Q: What does PBEsol on HSE06 geometries give for the (Pt<sub>Si</sub> + S<sub>Si</sub>) complex in Si (charge 0, spin 1, about C3v symmetry, nucleus: Si with 4 Si at 2.36 Å, 5.94 Å from the atom with the most spin, mean of 6 alike) (remark: the ground state is unsure; a mean over unlike nuclei or directions; not a gapped ground state in this method; sensitive to the k-mesh)?
A: The site spin magnetisation (Voronoi-cell integration) is 0.022 electrons.

Q: What does r2SCAN on HSE06 geometries give for Pt on Hf's site in HfZrO4 [Pc] (polar orthorhombic phase, Hf and Zr in alternate (001) planes, charge -3, spin 1/2, about C1 symmetry, nucleus: Pt with 3 O at 2.00 to 2.26 Å, 1 Zr at 2.77 Å and 1 Hf at 2.94 Å, part of the defect and with the most spin) (remark: this charge is never the stable one)?
A: The site spin magnetisation (Voronoi-cell integration) is 0.640 electrons.

Task: estimate the DFT-HSE06 result for C on Si's site next to Cl on C's site in 4H-SiC [P63mc] (4H polytype, charge 0, spin 1/2, on the hexagonal site of C and the quasi-cubic site of Si, about Cs symmetry, nucleus: Si with 4 C at 1.88 to 1.89 Å, 2.65 Å from the atom with the most spin).
Answer: site spin magnetisation (Voronoi-cell integration) 0.056 electrons, s-projected spin magnetization within the atom's PAW sphere 0.003 electrons, l = 1 component of the spin population in the atom's PAW sphere 0.001 electrons and integrated d spin density inside the atomic PAW sphere 0.014 electrons

Q: What does r2SCAN on HSE06 geometries give for the (Y<sub>La</sub> + Y<sub>La</sub>) complex in hexagonal La<sub>2</sub>O<sub>3</sub> (charge +1, spin 1/2, about Cs symmetry, nucleus: La with 7 O at 2.31 to 3.07 Å, 3.07 Å from the atom with the most spin, mean of 2 alike)?
A: The site spin magnetisation (Voronoi-cell integration) is 0.001 electrons.

Task: estimate the DD-PBE0 on HSE06 geometries result for the (S<sub>O</sub> + Zr<sub>Hf</sub>) complex in m-HfO<sub>2</sub> (charge +1, spin 1/2, on the O site with 3 Hf at a mean 2.08 Å, about C1 symmetry, nucleus: Hf with 6 O at 2.06 to 2.18 Å and 1 S at 2.44 Å, 2.44 Å from the atom with the most spin) (remark: this charge is never the stable one).
Answer: site spin magnetisation (Voronoi-cell integration) -0.002 electrons

Task: estimate the DFT-HSE06 result for the (Cl<sub>O</sub> + Zr<sub>Al</sub>) complex in corundum (Al<sub>2</sub>O<sub>3</sub>) (charge +1, spin 1/2, about C1 symmetry, nucleus: Al with 5 O at 1.77 to 2.03 Å and 1 Cl at 2.13 Å, 4.09 Å from the atom with the most spin).
Answer: site spin magnetisation (Voronoi-cell integration) 0.010 electrons, s-projected spin magnetization within the atom's PAW sphere 0.003 electrons, l = 1 component of the spin population in the atom's PAW sphere 0.004 electrons and integrated d spin density inside the atomic PAW sphere 0.001 electrons

Q: What does r2SCAN on HSE06 geometries give for Hg on Si's site in zinc-blende SiGe [F-43m] (an ordered alloy, charge -1, spin 1/2, about Cs symmetry, nucleus: Ge with 4 Si at 2.39 to 2.40 Å, 3.82 Å from the atom with the most spin) (remark: sensitive to the k-mesh)?
A: The site spin magnetisation (Voronoi-cell integration) is 0.028 electrons.